First-principles data

Task: estimate the r²SCAN+rVV10 result for the reaction Al-O + NH3 → Al-NH2 + H-O of one molecule with one Al-O bond in a-Zr₂Al₂O₇ (for one 1.85 Å Al–O bond chosen for a low-energy transition state, attacked Al bonded to 5 O, leaving O bonded to 1 Al and 3 Zr at 91°, 101° and 110° to that bond) (remark: a learned potential made the glass; the attacked bond doesn't fully break).
Answer: theoretical HOMO–LUMO gap of the transition-state cell at Γ 3.75 eV and theoretical Eg(Γ) of the product cell 3.87 eV

Task: estimate the DFT (r2SCAN) result for the (107)[010] symmetric tilt grain boundary in C11b MoSi2.
Answer: minimum Mo-Mo distance 3.12 Å, shortest molybdenum-silicon distance 2.48 Å and minimum Si-Si distance 2.25 Å

Task: estimate the LAK on r²SCAN geometries result for an O atom (bonded to 1 In, 1 Ga and 2 Zn; 3.07 Å from the defect) at an O vacancy holding one H (charge -1; as H on metal; the missing O was bonded to 2 In, 1 Ga and 1 Zn; nearest metals Zn at 1.9 Å, Ga at 2.0 Å, In at 2.6 Å, In at 2.8 Å and Ga at 3.2 Å) in amorphous InGaZnO4 of low density (5.53 g/cm³) (remark: such values missed their lab check; a learned potential made the glass; metals trap two of the electrons, and in HSE06 such forms are almost never as stable as charge +1).
Answer: ¹⁷O quadrupole coupling constant (C_Q) -1.46 MHz

Task: estimate the ωB97M-V//ωB97X-D3(BJ) result for gaseous WF4Cl (name: chlorotetrafluorotungsten).
Answer: energy change on structural relaxation of the cation after vertical ionization -0.48 eV and ΔE for anion relaxation from the neutral equilibrium structure -0.93 eV